Computed values

Formula  Symmetry  Method  vib. free energy (50 K) [meV atom⁻¹]  vib. free energy (100 K) [meV atom⁻¹]  vib. free energy (200 K) [meV atom⁻¹]  vib. free energy (298 K) [meV atom⁻¹]  vib. free energy (600 K) [meV atom⁻¹]  vib. free energy (1000 K) [meV atom⁻¹]
hexagonal Zr₂Fe₃Si  P6₃/mmc  r2SCAN  40  38  26  3  -108  -314